First-principles data

InGaZnO₄ in the amorphous state, O atom (bonded to 1 In, 1 Ga and 1 Zn; 2.82 Å from the defect) at an O vacancy (charge +2; the missing O was bonded to 2 In and 1 Ga; nearest metals In at 2.3 Å, In at 2.5 Å, Ga at 3.0 Å, In at 3.2 Å and Ga at 3.4 Å) | r2SCAN (remark: such values missed their lab check; a learned potential made the glass) | quadrupole coupling C_Q of ¹⁷O: 5.31 MHz | field-gradient asymmetry η: 0.36